With LDA, we obtain for InW3 (Fm-3m) (remark: doubtful: it includes the strain energy of another functional's geometry) a mixing energy relative to W and In in the Im-3m structure of 550.9 meV/atom.
Calculations on TaMoN2 (Imm2) with PBEsol (remark: without LO-TO splitting) yield a highest-frequency Γ mode without LO–TO splitting of 586 1/cm.